Crystal & Space group & Method & Remark & Magnetic moment [μB/atom] & observed \\
\hline
Fe3Co7 & P4/mmm & r2SCAN & - & 2.17 & - \\
TaAg2KS4 & #40 & r2SCAN & - & 0.00 & - \\
PtFe3 & #123 & r2SCAN & - & 2.25 & PtFe3 (Cu3Au (L1_2) type, ordered, Pm-3m): saturation moment per atom 2.2 μB (extrapolated to 0 K, magnetization) \\
PtCo3 & #10 & r2SCAN & - & 1.50 & - \\
ScMn11Ge11BO36 & #1 & HSE06 & the magnetic order is undecided & 0.08 & - \\
NiTiTe2 & P3m1 & r2SCAN & - & 0.00 & - \\
RuMo2B2 & #127 & r2SCAN & - & 0.26 & - \\
Al2PdO4H & #194 & r2SCAN & the magnetic order is undecided & 0.00 & - \\
Mn3Li3O8 & #212 & r2SCAN & - & 0.57 & - \\
WLu6O12 & #148 & r2SCAN & - & 0.00 & - \\
W8Ta4KN16 & #164 & r2SCAN & - & 0.00 & - \\
Ga2SeS & #15 & HSE06 & - & 0.00 & - \\
Ba4O7 & #12 & HSE06 & - & 0.00 & - \\
Al2Pa & #191 & r2SCAN & - & 0.00 & - \\
Zr5Ge3Te & #63 & r2SCAN & - & 0.00 & - \\
Zn3CdS4 & #215 & r²SCAN+rVV10 & - & 0.00 & - \\